Computed values

When rock-salt rubidium bromide (space group Fm-3m) (biaxially strained by +2% in the (001) plane) is calculated with PBE+D3(BJ), the mean electron mass is 0.38 electron masses. We ran PBE on B6As (space group R-3m) and found that its mean electron mass is 0.25 electron masses. We ran vdW-DF-cx on TiSiC2 (space group P6_3mc) and found that its mean electron mass is 0.69 electron masses. When Na3Cr3GeO8 (space group P2/m) is calculated with PBEsol (remark: doubtful), the mean electron mass is 1.07 electron masses. We ran GLLB-SC on SnSi5Ge6 (space group P-4m2) (+1.12% [110]/[001] shear strain) and found that its mean electron mass is 0.30 electron masses. When Li2ZrMoO6 (space group R3) is calculated with PBE+rVV10L (remark: doubtful), the mean electron mass is 1.40 electron masses. We ran PBEsol on YNbO4 (space group Cmmm) and found that its mean electron mass is 0.84 electron masses. When AgLi2F3 (space group Immm) (at 4.5 GPa) is calculated with PBEsol, the mean electron mass is 0.69 electron masses. When TiSiO4 (titanium orthosilicate) (space group Cmmm) (+1.5% biaxial strain in (010), no Poisson relaxation) is calculated with LDA, the mean electron mass is 0.76 electron masses. When MgCdGa4O8 (space group F-43m) (+2% uniaxial strain along [110], other dimensions held) is calculated with AM05, the mean electron mass is 0.23 electron masses. When Ba3ZrHf2O9 (space group P4/mmm) is calculated with PBE, the mean electron mass is 0.50 electron masses. We ran GFN1-xTB (tight binding) on AlB5N6 (space group R32) (-2% biaxial strain in the (0001) plane) and found that its mean electron mass is 1.19 electron masses. We ran r2SCAN on a 2D slab of GeS (germanium monosulfide) (remark: doubtful) and found that its mean electron mass is 0.59 electron masses. When a 2D slab of ordered WS1.5Se0.5 (uniaxially strained by +3% along a shortest lattice vector, transverse dimensions unchanged) is calculated with GFN1-xTB (tight binding), the mean electron mass is 0.39 electron masses. When a 2D slab of BiSbSeTe2 (biaxial strain ε∥ = +4%) is calculated with rSCAN, the mean electron mass is 0.10 electron masses. When ordered Zr0.5Ti0.5O2 (space group P2_1) is calculated with PW91 (remark: doubtful), the mean electron mass is 3.71 electron masses. We ran PBEsol on LaOCl (space group P4/nmm) and found that its mean electron mass is 0.70 electron masses. We ran r2SCAN+D3(BJ) on ordered AlP0.4As0.6 (space group Imm2) (in the Ga5P2As3 lattice) (remark: doubtful) and found that its mean electron mass is 0.33 electron masses. We ran revPBE on KYHf2O6 (space group Amm2) (remark: doubtful) and found that its mean electron mass is 1.30 electron masses. We ran r2SCAN+SOC on MgPbSSe (space group R3m) (-2.4% biaxial strain in the (11-20) plane) and found that its mean electron mass is 0.31 electron masses. We ran vdW-DF-cx on BiNbO4 (bismuth niobate) (space group Cmmm) and found that its mean electron mass is 0.54 electron masses. We ran PBE on ScCu3In2O6 (space group C2/m) (uniaxial [100] strain of -0.75%) and found that its mean electron mass is 0.53 electron masses. We ran LDA on Sr2BiNbO6 (space group I4/m) (at 7.5 GPa) and found that its mean electron mass is 0.56 electron masses. We ran PBE+D3(BJ) on Sb2SSeI2 (space group Pmn2_1) (remark: doubtful: the k-points may have missed a band edge, or a crossing of bands) and found that its mean electron mass is 0.33 electron masses. When Cs2AgInCl6 double perovskite (space group Fm-3m) (+4.5% biaxial strain in the (001) plane) is calculated with PBEsol, the mean electron mass is 0.38 electron masses. When ordered In1.5Al0.5O3 (space group R3) is calculated with revPBE, the mean electron mass is 0.20 electron masses. We ran r2SCAN on ordered Ba0.5Sr0.5Hf0.5Ti0.5O3 (space group Cm) and found that its mean electron mass is 0.69 electron masses. In the lab, SiO2 (amorphous) shows an electron mass of 0.5 m_e (film, tunnelling effective mass, thermally grown thin oxide, Fowler-Nordheim tunnelling). When SiO2 (silica) (space group P6_422) (biaxially strained by -0.8% in the (0001) plane) is calculated with r2SCAN+rVV10, the mean electron mass is 0.52 electron masses. We ran PBE on Na2HgO2 (space group I4/mmm) (+2.4% biaxial strain in (001), no Poisson relaxation) and found that its mean electron mass is 0.54 electron masses. We ran r2SCAN on ordered Ba0.5Sr0.5ZrO3 (space group Pmm2) and found that its mean electron mass is 0.52 electron masses. When BiYO3 (space group Pmm2) is calculated with PBE (remark: doubtful), the mean electron mass is 0.95 electron masses. When BaSnS2 (space group P2_1/c) (biaxially strained by +3% in the (010) plane) is calculated with LDA, the mean electron mass is 0.39 electron masses.